At the DFT (r2SCAN) level, Cs2FCl (space group R-3m, no. 166) shows an electron effective mass m* of 0.42 m₀.

According to hybrid DFT (HSE06), HgZnSeTe (space group Cm, no. 8) has an electron effective mass m* of 0.05 m₀.

At the DFT (r2SCAN) level, ScBa2O3F (space group P4/nmm, no. 129) shows an electron effective mass m* of 0.63 m₀.

At the DFT-PBEsol level, Ga2BaO4 (space group Ama2, no. 40) shows an electron effective mass m* of 0.36 m₀.

According to DFT (r2SCAN), SnAl4Sb2Te (space group I-42m, no. 121) has an electron effective mass m* of 0.39 m₀.

According to DFT (r2SCAN), MgBeZn4Te6 (space group P3m1) has an electron effective mass m* of 0.14 m₀.

At the DFT-PBEsol level, Ga4InSbP4 (space group Cm, no. 8) shows an electron effective mass m* of 0.07 m₀.

According to DFT (r2SCAN), Sn2HfSe6 (space group C2/m, no. 12) has an electron effective mass m* of 0.62 m₀.

According to DFT (r2SCAN), GaSc5N6 (space group Pmmm, no. 47) (remark: doubtful) has an electron effective mass m* of 0.28 m₀.

At the r²SCAN+D4 level, Na6OS2 (space group P-3m1, no. 164) shows an electron effective mass m* of 0.30 m₀.

According to HSE06+D3(BJ), PtBr2ClI (space group C2/m) has an electron effective mass m* of 0.45 m₀.

At the DFT (r2SCAN) level, Ag2K3CsSb2 (space group Pm, no. 6) shows an electron effective mass m* of 0.33 m₀.

At the OFR2 level, LiScO2 (space group R-3m, no. 166) shows an electron effective mass m* of 0.57 m₀.

According to DFT (r2SCAN), NaAg3TiS4 (space group P-43m) (remark: doubtful) has an electron effective mass m* of 1.91 m₀.

At the PBEsol+D3(BJ)-ATM level, NaAlAsH (space group P63mc) shows an electron effective mass m* of 0.31 m₀.

At the DFT-PBEsol level, Sn2LiI5 (space group C2, no. 5) shows an electron effective mass m* of 0.20 m₀.

At the DFT-PBEsol level, ordered Ge0.25Si0.75 (space group P-3m1, no. 164) (remark: doubtful: the gap is so narrow that the bands may be inverted) shows an electron effective mass m* of 0.28 m₀.

At the DFT (r2SCAN) level, Cs2NaInBr4 (space group P2/m) shows an electron effective mass m* of 0.63 m₀.

According to DFT (LDA), ScGe2SbSeS4 (space group Cm) has an electron effective mass m* of 0.35 m₀.

According to EV93, Cd3Hg2Zn3S8 (space group P3m1) has an electron effective mass m* of 0.17 m₀.

At the DFT (LDA) level, PtSnTiS6 (space group R3, no. 146) shows an electron effective mass m* of 1.04 m₀.

At the hybrid DFT (HSE06) level, AgLu4LaS8 (space group R3m, no. 160) shows an electron effective mass m* of 0.52 m₀.

According to MVS, YAlN2 (space group P3m1) has an electron effective mass m* of 0.27 m₀.

According to r²SCAN+D3(BJ)-ATM+SOC, InAl4P4Sb (space group R3m) has an electron effective mass m* of 0.35 m₀.

At the rMGGAC level, SrCoO6I (space group P312) shows an electron effective mass m* of 3.26 m₀.

At the r²SCAN+SOC level, TlNa2PSe4 (space group I-42m, no. 121) shows an electron effective mass m* of 1.53 m₀.

At the BEEF-vdW level, KCsSbH (space group P3m1, no. 156) shows an electron effective mass m* of 0.25 m₀.

At the MS-B86bl level, K6OPo2 (space group P-3m1, no. 164) shows an electron effective mass m* of 0.25 m₀.

At the DFT (LDA) level, ScGaRb2O4 (space group P2/m, no. 10) shows an electron effective mass m* of 0.33 m₀.

At the DFT (r2SCAN) level, YAl2CNO (space group R-3m) shows an electron effective mass m* of 0.38 m₀.

At the DFT-PBEsol level, IrCdRbBr4Cl2 (space group C2, no. 5) shows an electron effective mass m* of 2.41 m₀.

At the WC level, SnBa2F6 (space group Immm, no. 71) shows an electron effective mass m* of 0.98 m₀.